First-principles data

When Ge2As2O (space group Cmc2_1) is calculated with DFT (PBEsol), the transverse wave speed cT in a polycrystalline solid is 2.038 km/s and the Debye temperature ΘD from the average sound velocity is 243.2 K.

When ordered Cd0.75Hg0.25S0.75Te0.25 (space group Pc) is calculated with PET-OMat-S (machine-learned potential), the transverse wave speed cT in a polycrystalline solid is 1.679 km/s and the Debye temperature ΘD from the average sound velocity is 183.7 K.